Computed values

formula, symmetry, case, method, remark, result
baddeleyite (zirconium oxide), -, "complex formed by a Sr substitutional on Zr and a C substitutional on O, charge +2, on the O site with 3 Zr at 2.05 to 2.16 Å, atom: Sr with 6 O at 2.34 to 2.48 Å and 1 C at 2.95 Å, part of the defect", HSE06 ΔSCF on r2SCAN geometries, "such values missed their lab check, which had only other elements", ΔE_B(Sr 3d) relative to Sr_Zr (q = -2) 2.02 eV
COOH adsorbed on a (111) iridium surface already carrying 1.9 acetylacetonate groups per square nanometer, -, "1.61 nm² cell, acac: acetylacetonate", r2SCAN+rVV10//rev-vdW-DF2, the same calculation in rev-vdW-DF2 missed its lab check on clean surfaces, "formation energy taking H2O(g), CH4(g) and H2(g) as reference states 0.86 eV"
β-gallia, C2/m, "P interstitial, charge +5, no free-carrier scattering, 1e20 defects/cm³, averaged over directions", PBEsol (partly with r2SCAN force constants) + T-matrix and Boltzmann transport, "the same calculation in r2SCAN missed its lab check on dopants that give free carriers; the defect's scattering is probably a little low; rough, as a distortion around the defect is nearly unstable", lattice thermal conductivity at room temperature with defect scattering from force-constant changes only (defect mass neglected) 7.95 W m-1 K-1
non-crystalline SiO2 bearing 4.1 surface OH groups per nm², -, "reaction (O)2ZrCl2* + H2O → (O)2ZrCl(OH)* + HCl (co-reactant's ligand exchange; following O-H* + ZrCl4 → O-ZrCl3* + HCl and then O-H* + O-ZrCl3* → (O)2ZrCl2* + HCl; the grafted Zr is bonded to two O and one OH of the surface), 1.45 nm² cell", r2SCAN+rVV10, one patch of a glass that a learned potential made, "saddle-point distance R(Zr···O) of the bond formed in the reaction 2.00 angstrom; saddle-point distance R(H···O) of the bond formed in the reaction 1.02 angstrom; saddle-point distance R(H···Cl) of the bond formed in the reaction 1.44 angstrom; interatomic O-H distance at the TS for the shorter of two bonds that break 1.36 angstrom; transition-state O-H bond length, longer of the two bonds broken 1.56 angstrom; TS bond length of the scissile Zr-Cl bond 2.76 angstrom"
"free-standing HfO2 slab (parent phase: monoclinic P21/c, orientation: (110), cation layers: 8)", -, with 3 × (O replaced by NH) on each face per 38 Å² cell, r2SCAN+rVV10, not checked against measurements, "surface stress f along the 5.25 Å cell axis (f > 0 for tension) -2.25 N/m; surface stress in the in-plane direction orthogonal to the 5.25 Å edge of the surface cell (positive values tensile) 1.19 N/m; absolute off-diagonal component of the surface stress tensor, with one axis along the 5.25 Å cell edge 0.14 N/m"
TiN (titanium mononitride), Fm-3m, "ordered alloy formed by replacing 1 out of every 8 N atoms with Cl, neutral Ti8N7Cl cell of symmetry Fm-3m, in tension along [100], other stresses relaxed", RPBE, not checked against measurements; earlier instabilities weren't tested; the pure host has one before its peak, ideal strength in tension (first peak of the true stress vs. strain curve) 21.4 GPa; ε_eng at peak tensile stress 15 %; solute-induced relative change in the host's ideal strength in tension -19.2 %
4H-silicon carbide, -, "Mo interstitial, 4H polytype, charge +3, spin 3/2, about C3v symmetry, nucleus: Si with 4 C at 1.88 to 1.91 Å, 3.69 Å from the atom with the most spin, mean of 3 alike", DD-PBE0 on HSE06 geometries, the ground state is unsure; the isotropic part lacks core polarization, ²⁹Si isotropic hyperfine coupling constant -2.87 MHz; silicon-29 dipolar hyperfine coupling constant (A∥ − A_iso)/2 -0.59 MHz
cubic NbC (niobium(IV) carbide), Fm-3m, Ni substitutional on C, optB86b-vdW on r2SCAN geometries, not checked against measurements, solution energy of Ni relative to bulk Ni and diamond 1.79 eV
bare Cu(100) surface, -, "ordered monolayer of the alcohol C10H5F17O (R-OH → RO* + ½ H2, R = 1H,1H,2H,2H-perfluorodecyl), 2.25 molecules per nm², 1 per cell", optB88-vdW on rev-vdW-DF2 geometries, not checked against measurements, grafting energy per molecule from the vapour onto the ungrafted surface (favourable when negative) -1.56 eV
zircon-type ZrSiO4, -, Zn substitutional on Si, DD-RSH-CAM, -, emission linewidth at room temperature for electron capture by the -1 charge state 0.77 eV
amorphous gallium zinc oxide with an atomic Ga:Zn ratio of 1:2, -, "Zn atom (bonded to 3 O; 2.13 Å from the defect) at an O vacancy holding two H (charge +2; as one H on metal and a hydroxyl; the missing O was bonded to 4 Zn; nearest metals Zn at 1.8 Å, Zn at 1.9 Å, Zn at 2.1 Å, Zn at 2.4 Å and Zn at 3.4 Å)", HSE06 on r2SCAN geometries, such values missed their lab check; a learned potential made the glass, zinc-67 quadrupolar coupling C_Q 47.1 MHz
amorphous HfO2 on amorphous SiO2, -, "interstitial H (charge -1; 1.8 Å into the amorphous SiO2 from the interface; nearest its centre are H at 0.0 Å, Hf at 1.8 Å and O at 2.6 Å) in a stack", PBEsol on HSE06 geometries, atoms' shifts narrowly missed their lab check; one small model of the interface, "change in O 1s binding energy on introducing the defect (initial-state model, 2-atom average at 3.7 Å from the defect centre) -0.32 eV; defect-induced initial-state Si 2p core-level shift for one atom 3.7 Å from the defect center -0.45 eV"
clean Co(0001) surface, -, "W atom (in Cl4W; bonded to 4 Cl, and to 5 Co of the surface) of reacted WCl6 (split into Cl4W (on Co) and 2 × Cl (on Co)), coverage 1.19 per nm²", r2SCAN ΔSCF on r2SCAN+rVV10 geometries, not checked against measurements; other products may be lower; about the mean of a spin-split line; less sure for a transition metal in a compound, "XPS chemical shift of W 4f7/2 vs. W bonded to 6 Cl in WCl6(g) (adsorbate-free surface work function added) -6.33 eV; tungsten 4f7/2 chemical shift (initial-state part, relative to tungsten bonded to 6 Cl in WCl6 vapour, after adding the work function of the surface without adsorbates) -3.01 eV; final-state (FS) term of the W 4f7/2 CLS (ref. W bound to 6 Cl in WCl6 gas, adsorbate-free surface WF added) -3.32 eV"
aqueous cleavage of the Si-Si bond of Si(OSiH3)2(SiH3)-SiH3 (a cluster model of silicon under its native oxide) by F⁻, -, "3 further explicit waters, etchant at 1 mol/L, associative path", ωB97M-V/SMD//B3LYP-D4, "this method missed its lab check; no saddle was found, so a constrained structure stands in for it; in ωB97M-V/SMD it lies below a neighboring minimum, so is no barrier from that side", "relative Gibbs energy of TS1 (Si-F formation, 25 °C, separated reactants taken as zero) 19.4 kJ/mol"
tetragonal CuAl2 (copper dialuminide), I4/mcm, "C16 structure, in shear on (110) along [001], other stresses relaxed", r²SCAN, the structure may change to another form before the highest stress; past the first instability in r2SCAN, deformation energy (38.5% strain in shear) 182.8 meV/atom
hydroxylated α-Al2O3(0001) slab bearing 15.3 bridging OH per square nanometer of surface, -, "band of the bend of OH bonded to two Al (mixed with the symmetric N-C stretch of CH3 bonded to N; rock of CH3 bonded to N; the higher in wavenumber of 2 such; one mode per cell) at the reacting site after the step O-H* + SiMe2(NMe2)2 → O-SiMe2(NMe2)* + HNMe2, 1.4 nm² cell", rev-vdW-DF2, such values missed their lab check in r2SCAN+rVV10; the product may have lower forms, vibrational frequency in the harmonic approximation 1001 cm⁻¹
amorphous Ga-Zn oxide (Ga:Zn = 1:5), -, "Ga atom (bonded to 4 O at 1.83 to 1.89 Å), defect-free, quenched sample 7", LAK on r2SCAN geometries, such values missed their lab check; a learned potential made the glass, nuclear quadrupole coupling constant C_Q of ⁷¹Ga -12.6 MHz
bixbyite indium sesquioxide, -, "complex formed by a Zn substitutional on In and a Sn substitutional on In, in its lowest form at each charge", HSE, not checked against measurements, "hydrostatic strain-induced shift in formation energy for charge state q = 0 at ΔV/V = -1.5% -98 meV; hydrostatic strain-induced shift in formation energy for charge state q = 0 at ΔV/V = +1.5% 89 meV; strain-induced change in formation energy of the defect in charge state 0, most favourable orientation, (001) biaxial strain of -2% -138 meV; strain-induced change in formation energy of the defect in charge state 0, most favourable orientation, (001) biaxial strain of +2% 113 meV; strain-induced shift in formation energy for the lowest-energy defect orientation, uniaxial stress along [110], -1% strain, q = 0 -41 meV; strain-induced shift in formation energy for the lowest-energy defect orientation, uniaxial stress along [110], +1% strain, q = 0 4 meV"
amorphous In-Ga-Zn oxide (In:Ga:Zn = 5:1:3), -, "O atom (bonded to 2 In and 2 Zn; 2.92 Å from the defect) at two interstitial H from a split H2 (charge 0; as one H on metal and a hydroxyl; the metals nearest to either H are Zn at 1.7 Å, Zn at 2.0 Å, In at 2.5 Å, In at 2.6 Å and In at 2.6 Å)", r²SCAN, not checked against measurements; a learned potential made the glass; with the core hole its sign may differ, "ΔE_B(O 1s, initial state) with respect to the pristine-film O average -0.12 eV; initial-state chemical shift of the O 1s XPS binding energy from the same atom's defect-free value -0.07 eV"
amorphous gallium zinc oxide with an atomic Ga:Zn ratio of 2:1, -, "Ga atom (bonded to 4 O; to 5 O without the defect; 3.49 Å from the defect) at an O vacancy (charge +2; the missing O was bonded to 2 Ga and 1 Zn; nearest metals Zn at 1.8 Å, Ga at 2.1 Å, Ga at 2.6 Å, Zn at 3.0 Å and Ga at 3.3 Å)", HSE06 on r2SCAN geometries, "such values missed their lab check; a learned potential made the glass; the sign means little, as η is near 1", nuclear quadrupole coupling constant C_Q of ⁷¹Ga -16.9 MHz
bare Si(001) slab with the (2×1) reconstruction, -, "band of the rock of SiH3 bonded to Si (one mode per cell) at the reacting site after the step Si2H6(g) → Si2H5* + H* (at the two atoms of one dimer (bare Si and bare C)), 2.4 nm² cell", r2SCAN+rVV10, the product may have lower forms, vibrational frequency in the harmonic approximation 476 cm⁻¹
Nb in place of one Si atom 3.2 Å below the Si-terminated Mo3Si(110) surface, -, -, BEEF-vdW on rescaled rev-vdW-DF2 geometries, the same calculation in rev-vdW-DF2 missed its lab check on pure metals, substitution energy of Nb for Si relative to bulk Nb and bulk Si 1.95 eV
amorphous indium zinc oxide with an atomic In:Zn ratio of 2:1, -, "O atom (of a hydroxyl; neighbours Zn at 2.09 Å (which has 3 O), In at 2.33 Å (6 O), In at 2.35 Å (6 O); H at 0.982 Å; 0.98 Å from the defect) at interstitial H (charge -1; as a hydroxyl; nearest metals Zn at 2.4 Å, Zn at 2.6 Å, In at 2.7 Å, In at 2.8 Å and In at 2.8 Å)", LAK on r2SCAN geometries, "such values missed their lab check; a learned potential made the glass; it may ionize in a larger cell; metals trap two of the electrons, and in HSE06 such forms are almost never as stable as charge +1", C_Q (e²qQ/h) of ¹⁷O -5.50 MHz; asymmetry η_Q of the quadrupole coupling tensor 0.28
transition state of the gas-phase oxidative addition Rh(EtCp) + HF → RhH(EtCp)F, -, singlet path, ωB97X-D3(BJ), -, absolute value of the imaginary frequency 876 cm⁻¹; sum of Hirshfeld charges on the atoms of the first reactant 0.20 e